First-principles data

At the rVV10 level, Ca3AsBrCl2 (space group P4/mmm) shows an elastic tensor component C13 of 13.22 GPa, an elastic tensor component C33 of 97.68 GPa, an elastic tensor component C44 of 19.26 GPa, a Poisson's ratio (Hill) of 0.233, a polycrystalline longitudinal sound velocity of 5.023 km/s and a transverse sound velocity v_t of the polycrystalline aggregate of 2.964 km/s.
At the DFT-PBEsol level, Na2Fe2OS2 (space group I4/mmm) shows an elastic tensor component C13 of 16.75 GPa, an elastic tensor component C33 of 86.08 GPa, an elastic tensor component C44 of 18.74 GPa, a maximum local spin moment of 2.803 Bohr magnetons, a Poisson's ratio (Hill) of 0.222 and a polycrystalline longitudinal sound velocity of 4.861 km/s.
At the DFT-PBEsol level, MgHgSn2P4 (space group I-4) shows an elastic tensor component C13 of 51.34 GPa, an elastic tensor component C33 of 85.69 GPa, an elastic tensor component C44 of 38.04 GPa, a Poisson's ratio (Hill) of 0.307, a polycrystalline longitudinal sound velocity of 4.536 km/s and a transverse sound velocity v_t of the polycrystalline aggregate of 2.391 km/s.
At the DFT-PBEsol level, VNi5 (space group P4/mmm) shows an elastic tensor component C13 of 186.0 GPa, an elastic tensor component C33 of 324.0 GPa, an elastic tensor component C44 of 144.8 GPa, a maximum local spin moment of 0.630 Bohr magnetons, a Poisson's ratio (Hill) of 0.315 and a polycrystalline longitudinal sound velocity of 6.336 km/s.